Calculated properties

Within r2SCAN, an In atom (neighbours O at 2.12, 2.15, 2.16 and 2.25 Å; H at 1.86 Å; nearest metal Zn at 2.97 Å; 1.86 Å from the defect) at an O vacancy holding one H (charge +1; as H on metal; the missing O was bonded to 2 In and 1 Zn; nearest metals In at 2.0 Å, In at 2.1 Å, Zn at 2.2 Å, Zn at 3.1 Å and Ga at 3.2 Å) in amorphous InGaZnO4 of low density (5.24 g/cm³) (remark: such values missed their lab check, which had only other elements; a learned potential made the glass) is found to have a quadrupole coupling constant C_Q of ¹¹⁵In of 222 MHz and a quadrupolar asymmetry parameter ηQ of 0.21.

Within r2SCAN, an In atom (bonded to 5 O; 3.99 Å from the defect) at interstitial H (charge -1; as a hydroxyl; nearest metals In at 2.7 Å, In at 2.8 Å, In at 2.8 Å, Ga at 2.9 Å and Zn at 3.3 Å) in amorphous phase of In-Ga-Zn-O with 3:1:2 cation stoichiometry (remark: such values missed their lab check, which had only other elements; a learned potential made the glass; it may ionize in a larger cell; metals trap two of the electrons, and in HSE06 such forms are almost never as stable as charge +1) is found to have a quadrupole coupling constant C_Q of ¹¹⁵In of 289 MHz and a quadrupolar asymmetry parameter ηQ of 0.36.

Within r2SCAN, an In atom (bonded to 6 O; 2.66 Å from the defect) at interstitial H (charge -1; as a hydroxyl; nearest metals Ga at 2.4 Å, In at 2.7 Å, In at 2.7 Å, In at 2.8 Å and In at 2.8 Å) in amorphous In-Ga-Zn oxide (In:Ga:Zn = 2:1:1) (remark: such values missed their lab check, which had only other elements; a learned potential made the glass; metals trap two of the electrons, and in HSE06 such forms are almost never as stable as charge +1) is found to have a quadrupole coupling constant C_Q of ¹¹⁵In of 274 MHz and a quadrupolar asymmetry parameter ηQ of 0.58.

An In atom (bonded to 6 O; 3.93 Å from the defect) at interstitial H (charge -1; as H on metal; nearest metals In at 1.9 Å, In at 1.9 Å, In at 2.1 Å, In at 3.0 Å and In at 3.2 Å) in amorphous In-Zn mixed oxide with a molar In-to-Zn ratio of 5:1 was studied in LAK on r2SCAN geometries (remark: such values missed their lab check, which had only other elements; a learned potential made the glass; usually not the lowest form at this charge), where its quadrupole coupling constant C_Q of ¹¹⁵In equals 198 MHz.

Within HSE06 on r2SCAN geometries, an In atom (bonded to 6 O; 3.51 Å from the defect) at interstitial H (charge +1; as a hydroxyl; nearest metals In at 2.5 Å, In at 2.7 Å, Zn at 2.8 Å, In at 2.9 Å and In at 3.0 Å) in amorphous phase of In-Ga-Zn-O with 5:1:3 cation stoichiometry (remark: such values missed their lab check, which had only other elements; a learned potential made the glass) is found to have a quadrupole coupling constant C_Q of ¹¹⁵In of -186 MHz.

Within r2SCAN, an In atom (bonded to 6 O at 2.08 to 2.37 Å) in amorphous In2O3 (a-In2O3) (defect-free, melt-quenched sample 2) (remark: such values missed their lab check, which had only other elements; a learned potential made the glass) is found to have a quadrupole coupling constant C_Q of ¹¹⁵In of -231 MHz and a quadrupolar asymmetry parameter ηQ of 0.81.